First-principles data

alpha-PbO2-type CaCl$_{2}$ / B3PW91 (remark: doubtful: it includes the strain energy of another functional's geometry) / ΔE (vs. Pnnm phase) 0.450 meV per atom
PbO$_{2}$ (space group I4$_{1}$/amd) / r2SCAN meta-GGA / ΔE (vs. Pnnm phase) 76.42 meV per atom
Pt$_{2}$B (space group Fm-3m) / PET-OMat-S (machine-learned potential) / ΔE (vs. Pnnm phase) 32.62 meV per atom
InS (space group R-3m) / r²SCAN+D4 / ΔE (vs. Pnnm phase) 8.24 meV per atom